| formula | symmetry | method | result |
|---|---|---|---|
| B2NdO8Tc | P-1, triclinic | r2SCAN+rVV10 | modulus of rigidity 23 GPa; Young's modulus (Y) 59 GPa |
| Nb2Si3Ta4 | I4/mcm, tetragonal | PBE | average volume per atom 16.3 Å^3/atom |
| Cl3KTi | P63/mmc, hexagonal | r²SCAN | average volume per atom 25.5 Å^3/atom |
| NiAuF4 | P-1 | r2SCAN+U | E_form -1.60 eV atom⁻¹ |